Simulation summary

- polar orthorhombic (Pca21) HfO2 with N on 3.12% of the anion sites and compensating vacancies on 1.56% of the O sites, stress-free, Hf32O61N2 cell, uniform polarization reversal with the polar and spacer layers swapping roles: r2SCAN+rVV10 (remark: not checked against measurements) ΔE between final and initial polarization states, E$_{final}$ − E$_{initial}$, with dopants kept on their original sites 31.6 meV per formula unit, half of the polarisation reversal 2P_s along the c-axis 51.9 μC/cm2
- (CH3)2NNH2(a) → N(CH3)2(a) + NH2(a) on nitrogen-precovered rhodium (111) at 6.0 N nm⁻², lateral cell area: 1.01 nm²: harmonic transition-state theory on rev-vdW-DF2 (remark: this method missed its lab check on clean surfaces' barriers; the layer has a lower arrangement that the search missed; the layer rearranges into a higher form than its reference, and a lower one may exist; any barrier to entering the layer is left out) base-10 logarithm of the reaction probability per incident gas molecule at 300 °C, if not blocked by the layer 0.0
- Ta (space group Im$\bar{3}$m, No. 229), freestanding 1.32-nm-diameter nanowire oriented along the [100] direction, 25 atoms per repeat: PBEsol on rescaled r2SCAN geometries (remark: this method missed its lab check on elements' work functions) work function 4.26 eV
- gas-phase ion-pair formation e⁻ + AlH(iPr) → AlH⁻ + iPr⁺ + e⁻: CCSD(T)//ωB97X-D3(BJ) (remark: not checked against measurements) reaction threshold energy from thermochemistry at 0 K 8.70 eV
- a-GaZnO (Ga:Zn = 2:1), Zn atom (neighbours O at 1.90, 1.97, 1.98 and 2.01 Å; nearest metal Ga at 3.07 Å; 4.41 Å from the defect) at an O vacancy (charge +1; the missing O was bonded to 2 Ga and 1 Zn; nearest metals Ga at 1.6 Å, Zn at 2.0 Å, Ga at 2.5 Å, Zn at 2.9 Å and Ga at 3.1 Å): DFT (r2SCAN) (remark: not checked against measurements; a learned potential made the glass; the isotropic part lacks core polarization; this form is never the stable one in HSE06) ⁶⁷Zn Fermi contact coupling constant 14.1 MHz, principal value of A(⁶⁷Zn) with the smallest magnitude 13.5 MHz, intermediate-magnitude ⁶⁷Zn A-tensor principal component 13.8 MHz, principal ⁶⁷Zn HFCC (largest in magnitude) 15.0 MHz
- gaseous IrHF2, name: difluorohydridoiridium: PBE0-D3(BJ)//ωB97X-D3(BJ) (remark: the singlet is spin-contaminated, so the true gap is probably about twice this) electronic energy of the singlet state with respect to the triplet state 0.30 eV
- antiperovskite Sc$_3$AlC (space group Pm$\bar{3}$m, No. 221), r2SCAN structure: LAK ballistic conductance per unit area across the (001) plane 0.0534 ×10¹⁵ S/m², ballistic conductance per unit area across the (110) plane 0.0487 ×10¹⁵ S/m², ballistic conductance per unit area across the (111) plane 0.0495 ×10¹⁵ S/m²
- an isolated pair of neutral B and Na atoms, lowest electronic state found, relative to the separate atoms: scalar-relativistic Hartree-Fock (remark: not checked against measurements) potential energy of interaction with the atoms 0.25 Å apart 886.3 eV, potential energy of interaction with the atoms 0.3 Å apart 629.2 eV, potential energy of interaction with the atoms 0.35 Å apart 458.4 eV, potential energy of interaction with the atoms 0.4 Å apart 334.3 eV, potential energy of interaction with the atoms 0.45 Å apart 245.0 eV, potential energy of interaction with the atoms 0.5 Å apart 181.2 eV